GGA-PBEsol predicts that a neutral F interstitial in Si2CGe (P3m1) (36-atom cell) has a largest shift of a host atom of 0.091 Å.

PBE+U gives TiSnSi2O8 (Pm) a volume of 9.9 Å³/atom.